* ZnAu3Ba2 (Pmm2): r2SCAN net magnetic moment 0.00 μB/atom
* Lu8Y7GaO24 (P-3m1): r2SCAN net magnetic moment 0.00 μB/atom
* Ru32Mg31SbP32 (Cm): PBEsol net magnetic moment 0.00 μB/atom
* TlRbSe3 (P21/c): r2SCAN net magnetic moment 0.00 μB/atom
* HfWO4 (P-1): r2SCAN net magnetic moment 0.00 μB/atom
* Ag3YLa2Ca3F18 (P3): PBE0 net magnetic moment 0.00 μB/atom
* InGa2AlO6 (P21/m): r2SCAN net magnetic moment 0.00 μB/atom
* Cd3SrO4 (C2/m): HSE06 net magnetic moment 0.00 μB/atom